Computed values

| compound | space group | system | theory | remark | result | expt. |
|---|---|---|---|---|---|---|
| FeMn$_2$SO$_7$ | Cm | - | PBE+U | - | lattice parameter a 6.523 Å; unit-cell parameter b 8.712 Å; lattice constant c 5.039 Å; cell angle beta (conventional cell) 103.7 degrees | - |
| Ta2WMoSe8 | P3m1 | - | PBE+D3(BJ) | - | lattice parameter a 3.351 Å; lattice constant c 25.35 Å; calculated density 8.578 g cm⁻³; mean distance to the closest neighbouring atom 2.562 Å; min. Mo–1NN distance 2.540 Å; longest Mo–X distance (X = first-shell neighbor) 2.541 Å | - |
| InN | - | - | GGA-PBEsol | - | lattice parameter a 3.531 Å; lattice constant c 5.703 Å; calculated density 6.947 g cm⁻³; mean distance to the closest neighbouring atom 2.152 Å; smallest separation between any indium atom and another atom 2.152 Å | a = 3.54, c = 5.704 Å (hexagonal), density = 6.78 g/cm³ (wurtzite) |
| BaSrZr$_2$O$_6$ | Amm2 | +3% isotropic strain within the (100) plane | GGA-PBEsol | - | lattice parameter a 8.167 Å; unit-cell parameter b 6.054 Å; lattice constant c 6.071 Å; calculated density 5.569 g cm⁻³; mean distance to the closest neighbouring atom 2.179 Å; min. O–1NN distance 2.040 Å | - |
| cubic SrSnO$_3$ | - | ε_[111] = -1%, uniaxial | GGA-PBE | - | lattice parameter a 4.106 Å; calculated density 6.103 g cm⁻³; mean distance to the closest neighbouring atom 2.220 Å; min. Sr–1NN distance 2.891 Å; longest Sr–X distance (X = first-shell neighbor) 2.915 Å; ⟨ε$_⊥$⟩ 0.265 % | unstrained SrSnO3 (perovskite, Pnma): density = 6.434 g/cm³ (from unit-cell volume) |
| Ge$_2$Ga$_2$S$_5$ | P$\bar{3}$m1 | - | rev-vdW-DF2 | - | lattice parameter a 3.659 Å; lattice constant c 15.00 Å; calculated density 4.250 g cm⁻³; mean distance to the closest neighbouring atom 2.525 Å | - |
| delafossite CuInO$_2$ | - | - | GGA-PBEsol | - | lattice parameter a 3.310 Å; lattice constant c 17.31 Å; calculated density 6.380 g cm⁻³; mean distance to the closest neighbouring atom 1.915 Å; min. O–1NN distance 1.824 Å; longest O–X distance (X = first-shell neighbor) 1.824 Å | a = 3.292, c = 17.388 Å (delafossite) |
| Fe$_6$CuZn$_5$B$_3$ | Cmcm | - | GGA-PBE | - | lattice parameter a 2.681 Å; unit-cell parameter b 25.70 Å; lattice constant c 9.653 Å | - |
| Ru$_4$GeSi$_3$ | R3 | ε_[0001] = -0.75%, uniaxial | GGA-PBE | - | lattice parameter a 6.737 Å; lattice constant c 8.286 Å; calculated density 8.585 g cm⁻³; mean distance to the closest neighbouring atom 2.410 Å; min. Si–1NN distance 2.404 Å; longest Si–X distance (X = first-shell neighbor) 2.983 Å | - |
| InGaPSb | R3m | - | GGA-PBEsol | - | lattice parameter a 4.214 Å; lattice constant c 21.12 Å; calculated density 5.172 g cm⁻³; mean distance to the closest neighbouring atom 2.552 Å | - |
| In$_4$Al$_2$P$_5$Sb | Pm | - | GGA-PBEsol | - | lattice parameter a 7.172 Å; unit-cell parameter b 4.124 Å; lattice constant c 10.10 Å; calculated density 4.389 g cm⁻³; mean distance to the closest neighbouring atom 2.468 Å; cell angle beta (conventional cell) 90.14 degrees | - |
| Cu$_2$InAlSe$_4$ | P$\bar{3}$m1 | ε_[11$\bar{2}$0] = +1.5%, uniaxial | GGA-PBE | - | lattice parameter a 3.951 Å; lattice constant c 14.74 Å; calculated density 4.826 g cm⁻³; mean distance to the closest neighbouring atom 2.374 Å; min. Al–1NN distance 2.616 Å; longest Al–X distance (X = first-shell neighbor) 2.651 Å | - |
| K$_5$NaSe$_3$ | P$\bar{6}$2m | 3 GPa | GGA-PBE | - | lattice parameter a 8.658 Å; lattice constant c 4.326 Å; calculated density 2.693 g cm⁻³; mean distance to the closest neighbouring atom 3.008 Å; min. Na–1NN distance 2.693 Å; longest Na–X distance (X = first-shell neighbor) 2.693 Å | - |
| YScGaN$_3$ | P3m1 | - | LDA | - | lattice parameter a 3.207 Å; lattice constant c 7.628 Å; calculated density 6.002 g cm⁻³; mean distance to the closest neighbouring atom 2.220 Å | - |
| AsPN$_2$Cl$_4$ | Cm | ε_[010] = +1.5%, uniaxial | PBE+D3(BJ) | - | lattice parameter a 6.672 Å; unit-cell parameter b 11.67 Å; lattice constant c 4.967 Å; calculated density 2.369 g cm⁻³; mean distance to the closest neighbouring atom 1.860 Å; min. As–1NN distance 1.743 Å | - |
| La$_2$AgZnSb$_4$ | P$\bar{4}$m2 | - | r²SCAN | - | lattice parameter a 4.438 Å; lattice constant c 10.83 Å; calculated density 7.298 g cm⁻³; mean distance to the closest neighbouring atom 3.038 Å; min. La–1NN distance 3.343 Å; longest La–X distance (X = first-shell neighbor) 3.665 Å | - |
| RuCo | P3m1 | ε_[0001] = +1.6%, uniaxial | GGA-PBEsol | - | lattice parameter a 2.607 Å; lattice constant c 20.46 Å; calculated density 11.03 g cm⁻³; mean distance to the closest neighbouring atom 2.510 Å; min. Co–1NN distance 2.444 Å; longest Co–X distance (X = first-shell neighbor) 2.607 Å | - |
| Au3Pd2Cu2Al2 | P3m1 | +0.75% uniaxial strain along [0001] | GGA-PBEsol | - | lattice parameter a 4.319 Å; lattice constant c 8.288 Å; calculated density 12.22 g cm⁻³; mean distance to the closest neighbouring atom 2.582 Å; min. Au–1NN distance 2.562 Å; longest Au–X distance (X = first-shell neighbor) 3.119 Å | - |
| InGaN$_2$ | P3m1 | +3% isotropic strain within the (11$\bar{2}$0) plane | GGA-PBEsol | - | lattice parameter a 3.413 Å; lattice constant c 17.00 Å; calculated density 6.337 g cm⁻³; mean distance to the closest neighbouring atom 2.044 Å; min. N–1NN distance 1.959 Å; longest N–X distance (X = first-shell neighbor) 2.221 Å | - |
| HfZrTa$_2$O$_8$ | Pm | ε_[100] = -3%, uniaxial | r²SCAN | - | lattice parameter a 5.232 Å; unit-cell parameter b 3.322 Å; lattice constant c 7.841 Å; calculated density 9.605 g cm⁻³; mean distance to the closest neighbouring atom 2.062 Å; min. Hf–1NN distance 2.048 Å | - |
| B20 RuGe | - | 3 GPa | r²SCAN | - | lattice parameter a 4.832 Å; calculated density 10.23 g cm⁻³; mean distance to the closest neighbouring atom 2.445 Å; min. Ge–1NN distance 2.445 Å; longest Ge–X distance (X = first-shell neighbor) 2.470 Å; ΔV/V -1.526 % | RuGe (FeSi type, P213) at ambient pressure: a = 4.846 Å (x-ray diffraction) |
| antifluorite Li2Te | Fm-3m | - | GGA-PBEsol | - | lattice parameter a 6.448 Å; calculated density 3.506 g cm⁻³; mean distance to the closest neighbouring atom 2.792 Å; min. Li–1NN distance 2.792 Å; longest Li–X distance (X = first-shell neighbor) 2.792 Å | a = 6.504 Å (antifluorite), density = 3.39 g/cm³ (fluorite, X-ray) |
| Ba$_2$HfMnO$_6$ | P4/mmm | - | GGA-PBE | not the ground state | lattice parameter a 4.122 Å; lattice constant c 8.050 Å; calculated density 7.333 g cm⁻³; mean distance to the closest neighbouring atom 2.161 Å | - |
| t-LaNbO$_4$ | - | -1% isotropic strain within the (001) plane | GGA-PBE | - | lattice parameter a 5.375 Å; lattice constant c 11.83 Å; calculated density 5.748 g cm⁻³; mean distance to the closest neighbouring atom 1.975 Å; min. O–1NN distance 1.872 Å; longest O–X distance (X = first-shell neighbor) 1.872 Å | unstrained LaNbO4 (monoclinic, C2/c): density = 5.906 g/cm³ (powder, X-ray density, XRD unit cell) |